Calculations on TaRh6In5 (space group Cmmm) with LDA yield a volume per atom of 15.7 Å^3/atom. With r2SCAN, we obtain for IrNiHf4 (space group F-43m, cubic) a ρ of 14.44 g/cm3, a formation energy ΔE_cp relative to the most competing phases of -15 meV/atom, a crystal binding energy relative to isolated atoms of 6.84 eV per atom and a DOS at the Fermi level of 0.87 per eV per atom.